First-principles data

- Ti₂Co (I4/mmm), at 2 GPa: PBEsol (remark: without LO-TO splitting) top optical phonon 339 cm-1
- Ga2S2Te (Cc), +1.5% uniaxial strain along [100]: B1WC calculated band gap 2.68 eV